bare Si(100), with buckled dimers (p(2×2)) versus amorphous Al2O3 with 7.2 OH per nm², initial uptake of GeCl4 with no inhibitor, precursor at 10 Pa
functional: transition-state theory on optB88-vdW//r2SCAN+rVV10 (no better than guessing on published processes)
remark: r2SCAN+rVV10 missed its lab check on sticking probabilities; first steps on ideal surfaces, not a film's selectivity; one patch of a glass that a learned potential made; the slab has a lower form; this approach missed its lab check on selectivity; uptake on bare Si may be too low
log10 of the uptake rate on bare Si over that on Al2O3 (400 °C): -0.4
log10 of the uptake rate on bare Si over that on Al2O3 (500 °C): -0.4
log10 of the uptake rate on bare Si over that on Al2O3 (600 °C): -0.2